{"compound": "La₃Ni₄In₂", "space_group": "No. 12", "method": "r2SCAN meta-GGA", "elastic stiffness constant C11 [GPa]": 88.7, "elastic stiffness constant C12 [GPa]": 65.3, "elastic stiffness constant C13 [GPa]": 62.1, "elastic stiffness constant C22 [GPa]": 115, "elastic stiffness constant C23 [GPa]": 74.0, "elastic stiffness constant C33 [GPa]": 101}
{"compound": "LaYAu2Bi4", "space_group": "P4mm", "method": "r2SCAN+rVV10", "occupation n_5d per Au atom": 9.7, "mean energy of the filled gold 5d states measured from the Fermi level [eV]": -4.75, "occupation n_6s per Bi atom": 1.8, "mean energy of the filled bismuth 6s states measured from the Fermi level [eV]": -11.05, "occupation n_6p per Bi atom": 3.4, "mean energy of the filled bismuth 6p states measured from the Fermi level [eV]": -2.81}